Ta4WC5 (001) surface (space group I4/mmm, tetragonal), 11.0 Å film by r2SCAN+SOC -> mean density of states in a window of roughly ±0.2 eV centred on E_F 0.330 states/eV per atom
AuCuIn (110) surface (space group I4mm, tetragonal), 9.6 Å film by BLYP (remark: doubtful) -> mean density of states in a window of roughly ±0.2 eV centred on E_F 0.323 states/eV per atom
Ca3Hf2TaN6 (100) surface (space group C2/m, monoclinic), 20.8 Å film by DFT-HSE06 -> mean density of states in a window of roughly ±0.2 eV centred on E_F 0.129 states/eV per atom
Rh2Ga2Ge (space group P-3m1), (10-10) surface, 10.7 Å film by DFT-HSE06 -> mean density of states in a window of roughly ±0.2 eV centred on E_F 0.393 states/eV per atom
CaLaPt4In2 (11-20) surface (space group P-6m2, hexagonal), 9.2 Å film by DFT-r2SCAN (remark: doubtful) -> mean density of states in a window of roughly ±0.2 eV centred on E_F 0.405 states/eV per atom
La3Co2Ga3 (010) surface (space group C2/m, monoclinic), 4.4 Å film by DFT-r2SCAN -> mean density of states in a window of roughly ±0.2 eV centred on E_F 0.715 states/eV per atom
Ba3Au4Cu2 (space group C2/m, monoclinic) by DFT-HSE06 -> mean density of states in a window of roughly ±0.2 eV centred on E_F 0.321 states/eV per atom
LaNi2Zn5, (010) film, about 7 Å thick (on the ordered crystal's own axes), with Mg for the outermost Zn by DFT-r2SCAN -> mean density of states in a window of roughly ±0.2 eV centred on E_F 0.585 states/eV per atom
La5Zn4Al (101) surface (space group P4/mmm, tetragonal), 10.9 Å film by r2SCAN+SOC -> mean density of states in a window of roughly ±0.2 eV centred on E_F 0.892 states/eV per atom
CoAlGe (space group P4/nmm, tetragonal) by DFT (LDA) -> mean density of states in a window of roughly ±0.2 eV centred on E_F 0.432 states/eV per atom, near-E_F spin polarization 22.95 %, maximum site-projected spin moment 0.475 μ_B
Sc4RuCo (space group I422), (100) surface, 9.4 Å film by N12 -> mean density of states in a window of roughly ±0.2 eV centred on E_F 0.940 states/eV per atom
bct Sn (001) surface (space group I4/mmm, tetragonal), 21.9 Å film by MGGAC -> mean density of states in a window of roughly ±0.2 eV centred on E_F 0.487 states/eV per atom